At the r²SCAN level, TaMnBe (space group Cmcm, orthorhombic) shows a cell volume per atom of 12.7 A^3/atom.
According to r²SCAN, Y2Si2O7 (space group Pnma) has a ΔHf of -3.50 eV atom⁻¹.
At the r2SCAN+U level, FeThF6 (space group P-1, triclinic) shows a ΔHf of -3.64 eV atom⁻¹.
According to HSE06, Zr3MoO8 (space group I-42m, tetragonal) has a calculated direct band gap of 3.39 eV.